Computed values

compound	space group	case	theory	remark	highest-frequency Γ mode without LO–TO splitting [1/cm]
MoIrAu	P2₁/m, monoclinic	-	MACE-MPA-0 (machine-learned potential)	without LO-TO splitting	172
Ca3TiAl2O9	P-3m1	-	MACE-MPA-0 (machine-learned potential)	without LO-TO splitting	760
Pt₂NiAuAl₆	P3m1, trigonal	-	MACE-MPA-0 (machine-learned potential)	without LO-TO splitting	358
La₂RhPdB₂N₂	P4̄m2, tetragonal	-	HSE12	without LO-TO splitting	1063
MoWRu₂Ni₄Si₁₀	C2, monoclinic	-	MACE-MPA-0 (machine-learned potential)	without LO-TO splitting	350
Rb₆OSe₂	P3̄m1, trigonal	-	MACE-MPA-0 (machine-learned potential)	without LO-TO splitting	256
La2Ru3CoPb4	P-4m2	-	PBEsol	without LO-TO splitting	226
Mn2CoSn3	Cmmm	-	PET-OMat-S (machine-learned potential)	without LO-TO splitting	254
Al₄NAsSb₂	P3m1, trigonal	-	PET-OMat-S (machine-learned potential)	without LO-TO splitting	668
C17H10FN3O2	P-1	at 3 GPa	HSE06+D3(BJ)	doubtful: the cell isn't fully relaxed; without LO-TO splitting	3328
Ir₇NiGe₄	C2/m, monoclinic	-	SevenNet-l3i5 (machine-learned potential)	without LO-TO splitting	265
TaB₁₂	Fm3̄m, cubic	-	PBEsol	without LO-TO splitting	1153